Simulation summary

Calculations on Ru2Ge (Fm-3m) with DFT-LDA yield a V/N of 15.0 Å³/atom.

Calculations on half-Heusler GeIrNb (uniaxial [111] strain of +1.5%) with PET-OMat-S (machine-learned potential) yield an E_strained − E_unstrained of 2.839 meV per atom and a uniaxial stress σ (positive in tension) of 3.273 GPa.

With PET-MAD-S 1.6 (machine-learned potential), we obtain for Al2Na2SSe2Te (C2) (remark: without LO-TO splitting) a maximum zone-center phonon frequency (no LO-TO splitting) of 432 1/cm.

Calculations on HgZn3Te2S2 (Cm) with r2SCAN+D3(BJ) yield an alloy formation enthalpy from the Cm parent compounds HgZn3S4 and HgZn3Te4 of 72.60 meV per atom.

Calculations on AsBr6Li2Rb (R-3) with PET-OMat-S (machine-learned potential) yield a bulk modulus K of 12 GPa.

Calculations on CMoO2Ta2 (Pm) with GGA-PBEsol yield a V/N of 11.4 Å³/atom.

With HSE06 hybrid DFT, we obtain for Cu4P2Sr (R-3m) a D(E) averaged from about 0.2 eV below to about 0.2 eV above EF of 0.106 states/eV per atom.

With MACE-MPA-0+D3(BJ) (machine-learned potential), we obtain for CN (Pnnm) (uniaxial [010] strain of -1%) a V/N of 6.1 Å³/atom.

With HSE06 hybrid DFT, we obtain for CaPPd2Sb (I4mm) (remark: doubtful: it includes the strain energy of another functional's geometry) a ΔEf of -0.86 eV atom⁻¹.

Calculations on ScZnRhO4 (Imma) (+1.5% biaxial strain in the (100) plane) with r2SCAN meta-GGA yield a calculated minimum vertical band gap of 1.076 eV.

With optB88-vdW, we obtain for Al6Co4NbTa (I4/mmm) (biaxially strained by +1% in the (100) plane, cell otherwise fixed) a D(E) averaged from about 0.4 eV below to about 0.4 eV above EF of 0.534 states/eV per atom.

Calculations on Ba2CaLaSb2 (P-4m2) with HISS yield a V/N of 38.7 Å³/atom.